DFT results

[r2SCAN] ThK3F7 (space group Cm): theoretical direct band gap with SOC = 6.70 eV
[r2SCAN+rVV10] Hg2As3Br (space group C2/c): theoretical direct band gap with SOC = 1.43 eV
[r2SCAN+rVV10] PaPb2AgS5 (space group Cmc21): theoretical direct band gap with SOC = 1.20 eV
[r2SCAN] HfCdNa2O4 (space group P2/m): theoretical direct band gap with SOC = 3.34 eV
[r2SCAN] CsIF4 (space group I4/mcm): theoretical direct band gap with SOC = 3.62 eV
[r2SCAN+rVV10] C12H30CdI10N6O6 (space group P-1): theoretical direct band gap with SOC = 1.61 eV
[r2SCAN+rVV10] CuTl2SbS4 (space group I-4): theoretical direct band gap with SOC = 0.91 eV
[r2SCAN] WY2O6 (space group P212121): theoretical direct band gap with SOC = 3.72 eV
[r2SCAN+rVV10] C2H7B7ClIP2 (space group P21/c): theoretical direct band gap with SOC = 3.55 eV
[r2SCAN] TaTiYO6 (space group P-31c): theoretical direct band gap with SOC = 3.88 eV
[r2SCAN] Pb3SrF8 (space group I4/mmm): theoretical direct band gap with SOC = 4.89 eV
[r2SCAN+rVV10] C10H9Cl4N3Pt (space group P21/m): theoretical direct band gap with SOC = 1.59 eV
[r2SCAN+rVV10] RbNaIn2I8 (space group P-3): theoretical direct band gap with SOC = 2.60 eV
[r2SCAN+rVV10] RbAgHfTeSe2 (space group P21/m): theoretical direct band gap with SOC = 0.14 eV
[r2SCAN+rVV10] Ca2BaTe3 (space group P-3m1): theoretical direct band gap with SOC = 2.33 eV
[r2SCAN+rVV10] BiKRb2Br6 (space group P21/c): theoretical direct band gap with SOC = 2.97 eV